DFT results

## LaZrPd6 (space group P4/mmm)
HSE06 results
remark: doubtful: it includes the strain energy of another functional's geometry
ΔE_f: -1.01 eV/atom

## C6H23N3NiO7S (space group P-1)
vdW-DF-cx results
remark: doubtful: it includes the strain energy of another functional's geometry
ΔE_f: -0.58 eV/atom

## Ni5Cu2Sn (space group I4/mmm)
optB88-vdW results
remark: doubtful: it includes the strain energy of another functional's geometry
ΔE_f: -0.05 eV/atom

## Hf2V3Os (space group R-3m)
r²SCAN results
ΔE_f: -0.40 eV/atom

## Pd4Cd3 (space group R-3)
PBEsol results
ΔE_f: -0.37 eV/atom

## PbMg2SeTe2 (space group P3m1)
PBEsol results
ΔE_f: -0.65 eV/atom

## dicalcium germanate (space group Ama2)
MACE-MPA-0 (machine-learned potential) results
ΔE_f: -2.64 eV/atom

## CeZnMg (space group P63/mmc)
r²SCAN results
remark: doubtful: it includes the strain energy of another functional's geometry
ΔE_f: -0.18 eV/atom

## CaCoNiGe2 (space group P42/mmc)
PBEsol results
ΔE_f: -0.54 eV/atom

## MgPt6Ga (space group P4/mmm)
HSE06 results
ΔE_f: -0.64 eV/atom

## Fe3Pt2PdNi6 (space group Pmm2)
r2SCAN-L results
remark: doubtful: it includes the strain energy of another functional's geometry
ΔE_f: -0.11 eV/atom

## HfPd8 (space group I4/mmm)
PBEsol results
ΔE_f: -0.45 eV/atom

## Al9Tl3N2 (space group P-3m1)
HSE06 results
ΔE_f: 0.16 eV/atom

## BaSr3Au4Si4 (space group C2/m)
LDA results
ΔE_f: -0.68 eV/atom

## scandium disilicide (space group I41/amd)
r2SCAN+D3(BJ) results
ΔE_f: -0.44 eV/atom

## La2Sc4Bi2S (space group Cm)
r²SCAN results
ΔE_f: -0.86 eV/atom